Computed values

PBEsol run on Ta₃MnLi₂O₈ (R3m) finished: unit-cell parameter a = 5.944 Å, lattice constant c = 15.52 Å, density = 7.760 g/cc, avg. NN distance rNN = 1.997 Å, average distance from Li to its 4 nearest neighbors = 2.067 Å
r2SCAN run on hexagonal ReB₂ (P6₃/mmc), Cr incorporated on the Re sublattice (Cr_Re), 1 out of 8 finished: unit-cell parameter a = 2.890 Å, lattice constant c = 7.452 Å, average distance from the impurity site to the 8 nearest atoms = 2.210 Å, relative change in mean atomic volume = -1.371 %
r2SCAN run on Sc3AlIn2N6 (Cm), O substituting for N (next to 1 Al, 4 In and 1 Sc), 16.7% O finished: unit-cell parameter a = 16.46 Å, length of lattice vector b = 3.186 Å, lattice constant c = 5.509 Å, average distance from the impurity site to the 6 nearest atoms = 2.318 Å, relative change in mean atomic volume = 0.266 %
PBE run on Al₂HgS₄ (I4₁/amd) finished: unit-cell parameter a = 7.355 Å, lattice constant c = 10.39 Å
r2SCAN run on Mo₃WGe₄Si₄ (P4mm) finished: unit-cell parameter a = 4.616 Å, lattice constant c = 8.011 Å
PBE run on TaScO₄ (C2/c) finished: unit-cell parameter a = 6.800 Å, length of lattice vector b = 10.77 Å, lattice constant c = 4.957 Å, density = 7.093 g/cc, avg. NN distance rNN = 1.950 Å, cell angle beta (conventional cell) = 131.6 °
PBE run on CdZnTe2 (P3m1), Al substituting for Zn, 1 in 9 finished: unit-cell parameter a = 4.549 Å, lattice constant c = 7.431 Å, average distance from the impurity site to the 4 nearest atoms = 2.732 Å, relative change in mean atomic volume = 1.224 %
PBE run on Bi₃SbS₆, 2D form finished: unit-cell parameter a = 3.997 Å, length of lattice vector b = 10.64 Å, vertical distance between the top and bottom atoms = 5.400 Å